Calculated properties

r²SCAN gives Cu9Au2Ge (P4/mmm) an average net Bader charge per Cu atom of 0.14 e, an average net Bader charge per Au atom of -0.59 e and an average net Bader charge per Ge atom of -0.08 e.
r²SCAN predicts that LaNi3 (R-3m) has an average net Bader charge per La atom of 1.42 e and an average net Bader charge per Ni atom of -0.47 e.
r²SCAN predicts that Sc2Ti4Ga3C3 (C2/c) has an average net Bader charge per Sc atom of 1.63 e, an average net Bader charge per Ti atom of 1.51 e, an average net Bader charge per Ga atom of -1.04 e and an average net Bader charge per C atom of -2.07 e.
r2SCAN+rVV10 gives SnH2I2 (C2/m) an average net Bader charge per Sn atom of 0.93 e, an average net Bader charge per H atom of -0.01 e and an average net Bader charge per I atom of -0.46 e.